Calculated properties

* Si (silicon) (space group Fd-3m), 90° Shockley partial dislocation with an V interstitial, Burgers vector 1/6⟨112⟩, line along ⟨110⟩, glide plane (111), core structure: glide set, with the single-period reconstruction, one defect per 15.4 Å of line: HSE06 on r2SCAN geometries (remark: the same calculation in r2SCAN missed its lab check; the clean core has a lower form, which was corrected for) binding energy to the dislocation in charge state +1 (positive = attractive) 0.22 eV, binding energy to the dislocation in charge state +2 (positive = attractive) 0.22 eV, binding energy to the dislocation in charge state 0 (positive = attractive) 0.61 eV
* SiHCl₃* → SiHCl₂* + Cl* step on Si-terminated Mo₃Si(110) at a CO precoverage of 3.0 nm⁻², slab cell with a surface area of 1.35 nm²: harmonic transition-state theory on rev-vdW-DF2 (remark: this method missed its lab check on clean surfaces' barriers; any barrier to entering the layer is left out; DFT didn't follow the whole path) log10 of the reactive sticking coefficient at 300 °C, neglecting site blocking by the layer -0.4
* (101)-oriented alpha-cristobalite SiO₂ with 4.9 Q3 Si-OH surface sites per nm², band of the antisymmetric Hf-Cl stretch of Cl bonded to Hf (one mode per cell) at the reacting site after the step Ga-O-H* + HfCl4 → Ga-O-HfCl3* + HCl (earlier: GaMe3 binds at O-H and loses Me as CH4, then H2O replaces the grafted group's Me with OH, releasing CH4 (twice)), 1.6 nm² per periodic cell: r2SCAN+rVV10 (remark: the product may have lower forms) mean internuclear distance r of the bonds taking part in the stretch 2.370 Å, longitudinal interatomic force constant (Cartesian IFC) of the bond 12.0 eV/Å²
* gaseous Ni(CH3CH(CH3)O)(tmeda)Cl, tmeda: tetramethylethylenediamine: ωB97M-V//ωB97X-D3(BJ) ES − ET 40.5 kJ mol⁻¹
* monoclinic ZrO2 (space group P21/c), Hf on Zr's site next to interstitial O, charge +1, spin 1/2, about C1 symmetry, nucleus: Zr with 8 O at 2.07 to 2.58 Å, 2.58 Å from the atom with the most spin: DD-PBE0 on HSE06 geometries (remark: this charge is never the stable one; the isotropic part is numerically unsure by about 3 MHz; the isotropic part lacks core polarization) ⁹¹Zr isotropic hyperfine coupling constant 3.08 MHz
* amorphous Ga-Zn mixed oxide with a molar Ga-to-Zn ratio of 2:1, O atom (neighbours Ga at 1.84 Å (which has 4 O), Ga at 1.85 Å (4 O), Ga at 2.10 Å (4 O); 2.41 Å from the defect) at interstitial H (charge -1; as H on metal; nearest metals Ga at 1.6 Å, Zn at 1.8 Å, Ga at 2.9 Å, Ga at 3.2 Å and Zn at 3.2 Å): LAK on r2SCAN geometries (remark: such values missed their lab check; a learned potential made the glass; usually not the lowest form at this charge) C_Q(¹⁷O) 5.91 MHz, η (EFG) 0.66
* fluorinated m-HfO₂(-111), F areal density 18.3 × 10¹⁴ cm⁻², reaction HfH2* + F* + SiH4(g) → HfH3* + SiH3F(g) at a top Hf atom (originally bonded to 6 F; already out on the surface, 6.3 Å from its lattice site), for a reconstructed variant of the surface, lateral cell area 1.31 nm²: ωB97M-V//r2SCAN+rVV10 (remark: not checked against measurements; includes a rearrangement of the surface; the surface has many rebuilt forms, and lower ones may exist; the surface is metastable, as it has a lower form) ligand-uptake reaction energy 0.63 eV
* nitrided SiO₂ layer on (11-20)-oriented 4H-SiC, C atom (bonded to 4 Si at 1.86 to 1.89 Å; 2.2 Å from the defect's centre; 6.8 Å into the 4H-SiC from the interface) at interstitial H (charge -1; 6.8 Å into the 4H-SiC from the interface) in a stack: PBEsol ΔSCF on HSE06 geometries (remark: atoms' shifts narrowly missed their lab check; one small model of the interface) C 1s binding energy minus its average over interior sites of the 4H-SiC without the defect -0.65 eV, initial-state term of the C 1s XPS chemical shift, measured from the mean peak position within the 4H-SiC of the defect-free model -0.64 eV, core-hole screening component of the carbon 1s XPS shift from the mean peak position inside the 4H-SiC without the defect -0.01 eV
* amorphous HfO2 with 6.7 OH per nm², reaction O-H* + Ta(NtBu)(NEt2)3 → O-Ta(NtBu)(NEt2)2* + HNEt2 (first ligand exchange), 1.19 nm² cell: ωB97M-V//r2SCAN+rVV10 (remark: r2SCAN+rVV10 missed its lab check on barriers; a barrierless path may exist; crowded by its periodic images; one patch of a glass that a learned potential made; other bonds change too) reverse barrier from the adsorbed products 0.96 eV
* clean gold (111) surface, reaction WF6 → WF5* + F* (dissociative adsorption), in-plane supercell area 1.16 nm²: rev-vdW-DF2//r2SCAN+rVV10 (remark: r2SCAN+rVV10 missed its lab check on barriers; a structure isn't fully relaxed) activation energy for the back reaction 0.07 eV
* (001)-oriented polar orthorhombic Hf₀.₅Zr₀.₅O₂ film (space group Pca2_1) between two short-circuited RuAl(110) electrodes, 8 cation planes thick, ordered alloy, CsCl-type RuAl strained to fit the film, abrupt single-domain model, polarization counted from cubic fluorite, with 1/2 O removed for each outermost cation at its top interface, polarized away from the top interface: RPBE on r2SCAN+rVV10 geometries (remark: the same calculation in HSE06 missed its lab check) conduction-band offset from the electrode Fermi level (P away from the interface) 1.24 eV, EC − EF at the interface that the polarisation points towards 1.61 eV, hole injection barrier at the electrode from which the polarization points away 2.93 eV, p-type Schottky barrier with polarisation pointing towards the interface 2.56 eV
* non-polar orthorhombic (Pbcn) HfO2 with Sr on 6.25% of the cation sites and W on 6.25% of the cation sites, stress-free, one quasi-random Hf28Sr2W2O64 cell: PBEsol (remark: not checked against measurements) total energy difference with respect to the polar Pca2_1 polymorph 32.7 meV per formula unit
* AlH(CH₃)₂(ads) → Al(CH₃)₂(ads) + H(ads) on iPr-amd-precovered (1.2 nm⁻²) Al/Ni-terminated NiAl(110), 1.64 nm² cell, iPr-amd: N,N'-diisopropylacetamidinate: optB88-vdW//rev-vdW-DF2 (remark: this method puts whole depositions too far uphill) reaction energy at infinite separation of the adsorbed species -0.12 eV
* Cu (copper) (space group Fm-3m), (100) cleavage with B occupying interstitial sites on the fracture plane, boron sheet concentration 3.92/nm², equivalent to 1 in every 4 primitive planar cells, neutral supercell, split at an interlayer distance of 1.79 Å and then relaxed, B on the exposed face: r²SCAN work function (of the face with B) 5.12 eV
* a shorted capacitor of wurtzite Al0.67Sc0.33N (0001) between Mo(110) electrodes, 8 cation planes thick, ordered alloy with zigzag chains of the rarer cation, bcc Mo strained to fit the film, single domain, with 1/3 F added for each outermost cation at its top interface, polarized toward the top interface: r2SCAN+rVV10 (remark: not checked against measurements) change in electron barrier height at the top interface relative to the stoichiometric interface -0.05 eV
* bare zinc-blende ZnS(110), C atom (bonded to 2 C and N) of intact adsorbed aniline, coverage 0.82 × 10¹⁴ cm⁻²: HSE06 ΔSCF on r2SCAN+rVV10 geometries (remark: not checked against measurements) binding-energy shift ΔEb of the C 1s photoemission peak from that of C bound to N and 2 C in gaseous benzenamine 0.01 eV
* near-interface O interstitial in SiO₂/Si(111), 9.0 Å into the Si from interface 2, bonded to 2 Si at charge 0, Fermi level at the VBM of Si, against O2 molecules: r²SCAN (remark: one site in one model; not checked against measurements) formation energy for a defect charge of 0 -2.79 eV
* amorphous In-Ga oxide (In:Ga = 2:1), O atom (bonded to 3 In and 1 Ga; 3.02 Å from the defect) at an O vacancy holding one H (charge -1; as H on metal; the missing O was bonded to 2 In and 1 Ga; nearest metals Ga at 1.6 Å, In at 1.9 Å, In at 2.4 Å, In at 3.1 Å and Ga at 3.1 Å): r²SCAN (remark: not checked against measurements; a learned potential made the glass; metals trap two of the electrons, and in HSE06 such forms are almost never as stable as charge +1; without the cell's charged background, about 0.2 eV higher per unit of positive charge; with the core hole its sign may differ) ΔEB(O 1s, initial state) with respect to the pristine-film O average -0.14 eV, O 1s binding energy shift in the initial-state approximation, relative to the same atom without the defect -0.09 eV
* TiN (titanium nitride) (space group Fm-3m), diffusion of interstitial niobium: r²SCAN net atomic charge of Nb from Bader analysis, lowest-energy state 1.79 e, local magnetic moment on Nb in the most stable configuration 0 μ_B, ground-state relaxation volume 23.8 Å^3, shortest Nb–N interatomic distance in the most stable configuration 2.17 Å
* non-crystalline Nb₂O₅, reaction Nb-O + H2S → Nb-SH + H-O of one molecule with one Nb-O bond, breaking one 2.01 Å bond, chosen for its low saddle-point energy, between an attacked Nb with 5 O ligands and a leaving O linking 2 Nb at an angle of 151°: r2SCAN+rVV10 (remark: this method missed its lab check on reaction energies; a learned potential made the glass; other bonds change too; the search is unsure in glasses with a metal; the attacked bond doesn't fully break) reaction free energy (25 °C, 1 bar of each gas) 0.13 eV, reaction free energy (400 °C, 1 bar of each gas) 0.79 eV, reaction free energy (900 °C, 1 bar of each gas) 1.63 eV
* free-standing (111) slab of polar orthorhombic (Pca21) ZrO₂ with 6 cation layers, polar axis c, 1 OH⁻ on the positive face and 1 H⁺ on the negative face, with 2 La for Zr and 1 O vacancy per 46 Å² cell, dopants in the outermost cation layer at the positive face: r2SCAN+rVV10 (remark: this method missed its lab check; the doped film is only metastable with the dopants in the middle) segregation energy relative to the film center (negative if favorable) -1.445 eV per La
* VN (vanadium nitride) (space group P-6m2), zirconium diffusion by exchange with a vacancy, on the V sublattice, in a pair with one V vacancy: RPBE on r2SCAN geometries (remark: the same calculation in r2SCAN missed its lab check; a structure wasn't relaxed in its final electronic state) activation energy for diffusion with a frozen-in vacancy concentration 1.78 eV
* zinc-blende gallium arsenide, substitutional beryllium impurity at the gallium site paired with a substitutional tin impurity at the gallium site, most favourable atomic arrangement for each defect charge: HSE06 formation energy relative to the unstrained crystal at -1.5% hydrostatic volume strain, defect charge 0 -19 meV, formation energy relative to the unstrained crystal at +1.5% hydrostatic volume strain, defect charge 0 17 meV, ΔEf at -2% biaxial strain in the (001) plane, lowest-energy defect orientation, q = 0 -33 meV, ΔEf at +2% biaxial strain in the (001) plane, lowest-energy defect orientation, q = 0 23 meV, strain-induced shift in formation energy for the lowest-energy defect orientation, uniaxial stress along [110], -1% strain, q = 0 -8 meV, strain-induced shift in formation energy for the lowest-energy defect orientation, uniaxial stress along [110], +1% strain, q = 0 6 meV
* otherwise H-covered diamond(111), reaction F* + H* → HF(g) (recombinative desorption) at two neighbouring top atoms (C-F and C-H), 0.88 nm² cell: r2SCAN+rVV10 (remark: a structure isn't fully relaxed; its k-points omit Γ, so the gap may be too wide) slab HOMO energy vs. vacuum after reaction (any gas-phase product removed) -3.99 eV, vacuum-referenced LUMO level of the slab after the step and desorption of any gaseous product -1.89 eV
* a-InGaZnO (In:Ga:Zn = 3:1:1), Ga atom (bonded to 4 O; 3.12 Å from the defect) at interstitial H (charge +1; as a hydroxyl; nearest metals Zn at 2.3 Å, In at 2.6 Å, In at 2.6 Å, In at 2.6 Å and In at 3.0 Å): r²SCAN (remark: such values missed their lab check; a learned potential made the glass; the structure isn't a minimum in HSE06; includes a lasting rearrangement of the glass) gallium-71 quadrupolar coupling C_Q -13.9 MHz, η (EFG) 0.81
* the reaction TiF4(g) + 37/12 SiH3CH3(g) → TiSi2(s) + 1/3 SiF3CH3(g) + 3/4 SiF4(g) + 13/4 H2(g) + 11/4 CH4(g): optB88-vdW//rev-vdW-DF2 (remark: this method missed its lab check, putting depositions too far uphill) electronic energy of reaction -1.81 eV, ΔG at 200 °C with each gas at 1 bar -2.95 eV, ΔG at 300 °C with each gas at 1 bar -3.20 eV, ΔG at 400 °C with each gas at 1 bar -3.45 eV
* non-crystalline WO₃, one H2 molecule, most favorable site in one cell, center to nearest glass atom 2.89 Å before insertion, shortest contact after insertion 2.65 Å for H–O, no thermal motion: r2SCAN+rVV10 (remark: a learned potential made the glass; its cells are open ones, with large voids) QTAIM charge of the molecule 0.01 e, internuclear distance of the molecule's bond 0.747 Å, largest atomic displacement u_max (glass atoms only) 0.05 Å, deformation energy of the glass 0.01 eV
* the aqueous oxidation of the Si-Si bond of SiHF-Si on an edge of a ten-atom cage cut from silicon and capped with H, as on a (100) face (a cluster model of silicon) by H2O2 with HF, 3 further explicit waters, etchant at 1 mol/L, its parts already together, multistep oxidation: PBE0-D3(BJ)/SMD//B3LYP-D4 (remark: this method missed its lab check) complexation free energy at 25 °C (reactant complex minus separated reactants) 28.2 kJ mol⁻¹, G_rel of the Si–O bond-forming, H-transfer transition state TS1 (25 °C, zero at separated reactants) 51.3 kJ mol⁻¹, Gibbs free energy of the intermediate (adduct) relative to the separated reactants at 25 °C 46.5 kJ mol⁻¹, free energy of the second transition state (Si–O bond forming, Si–Si and O–O bonds breaking, hydrogen transfer) with respect to the isolated reactants at 25 °C 58.1 kJ mol⁻¹, free energy of the product complex with respect to the isolated reactants at 25 °C -456.4 kJ mol⁻¹
* bilayer of GaSe-type In2SeTe (Te-In-In-Se from the bottom) on GaSe-type In2SeTe (Se-In-In-Te from the bottom) midway between AbbA BccB and AbbA CaaC stacking, stacking written from the bottom layer up, anion sites capitalized: rev-vdW-DF2 (remark: not checked against measurements; sensitive to the choice of valence shells) E − E(AbbA BccB) 22.07 meV per unit cell, interlayer spacing d (between the facing atomic planes) 3.437 Å
* InAlP2 (P-4m2) with Ge on 12.5% of the Al sites (1.4×10²¹ cm⁻³), ordered alloy, periodic array of neutral dopants, at the undoped r2SCAN lattice: r²SCAN (remark: not checked against measurements) mean linear strain ε_lin if the fixed-cell constraint were released 0.255 %, lattice strain parallel to c on releasing the cell constraint 0.042 %, strain normal to the c axis if the cell were allowed to relax 0.362 %, linear lattice dilation per unit dopant density 1.88 Å^3, computed bandgap shift caused solely by the dopants' lattice strain 0.024 eV
* P at the coherent Σ3 (112)[1-10] twin STGB of W (bcc), on W sites, solute coverage 2.71 atoms/nm²: PBEsol + Landauer transport (remark: the same calculation in r2SCAN missed its lab check on pure metals' clean boundaries; may not be converged) solute contribution to the specific grain boundary resistance 0.359 fΩ m², resistance–area product (RA) 1.32 fΩ m², mean probability of electron backscattering at the interface 54.9 %, G/A (Landauer) 0.4155 ×10¹⁵ S/m²
* wurtzite gallium nitride, substitutional arsenic impurity at the nitrogen site paired with a substitutional manganese impurity at the gallium site, charge -1, spin 5/2, about C3v symmetry, nucleus: Ga with 4 N at 1.96 to 1.98 Å, 5.66 Å from the atom with the most spin: PBEsol on HSE06 geometries ⁶⁹Ga quadrupole coupling constant 8.52 MHz, net unpaired spin inside the atomic Voronoi polyhedron 0.007 electrons